Simulation summary

PBEsol run on CsCl-type SiRu(110) in Pm-3m, 4.1 Å thin film finished: average nearest-neighbor distance = 2.457 Å, slab thickness between the outermost nuclei = 1.996 Å, minimum interatomic distance = 2.457 Å